Simulation summary

Q: What does HSE06 hybrid DFT give for Y2Ir2Cu (space group Immm) (uniaxially strained by -4.5% along [010], zero transverse strain)?
A: The theoretical E_g is 0.00 eV.

Task: estimate the HSE06 hybrid DFT result for Be2Hg2ZnS5 (space group I-4m2).
Answer: theoretical E_g 2.08 eV

Task: estimate the rVV10 result for α-As2Te3 (space group C2/m) (biaxially strained by +2% in the (001) plane, cell otherwise fixed).
Answer: theoretical E_g 0.26 eV
When unstrained As2Te3 (monoclinic, C2/m) is measured, the band gap is 1.0 eV (0 K).

Q: What does HSE06 hybrid DFT give for W4AlC2As (space group P-6m2)?
A: The theoretical E_g is 0.00 eV.

Task: estimate the LAK result for W3Mo5 (space group P4mm).
Answer: theoretical E_g 0.00 eV

Task: estimate the HSE06 hybrid DFT result for ZrMoNiSi3 (space group Amm2) (using the ZrHfNiSi3 cell parameters).
Answer: theoretical E_g 0.00 eV

Task: estimate the DD-RSH-CAM result for Al2TeSe4 (space group I4/m) (-3% uniaxial strain along [110]).
Answer: theoretical E_g 2.34 eV

Task: estimate the DFT (PBEsol) result for AlHfPd2 (space group P4/mmm) (using the MgHfPd2 cell parameters).
Answer: theoretical E_g 0.00 eV
In the lab, unstrained AlHfPd2 (L2_1, Fm-3m) shows a band gap of 0 eV (a metal, no gap).

Task: estimate the B3LYP result for AuNO2F6 (space group P2/m).
Answer: theoretical E_g 4.32 eV

Q: What does DFT-LDA give for Sr2ScO4 (space group I4/mmm)?
A: The theoretical E_g is 0.00 eV.

Task: estimate the HISS result for Hf2MoPt (space group P4/mmm).
Answer: theoretical E_g 0.00 eV

Task: estimate the DFT (PBEsol) result for HfRu2B2 (space group I4/mmm) (under 8 GPa).
Answer: theoretical E_g 0.00 eV

Task: estimate the HSE06 hybrid DFT result for GaAl2As3 (space group C222).
Answer: theoretical E_g 2.08 eV

Q: What does evGW@r2SCAN give for beta-BeO (-1% (110) biaxial strain)?
A: The theoretical E_g is 11.17 eV.
When unstrained BeO (P63mc) is measured, the band gap is 10.6 eV.

Q: What does revPBE0+SOC give for BeCuGaS3 (space group Cm)?
A: The theoretical E_g is 3.28 eV.

Task: estimate the HISS result for Mg3Zr2 (space group R-3m) (+3% biaxial strain in the (0001) plane).
Answer: theoretical E_g 0.00 eV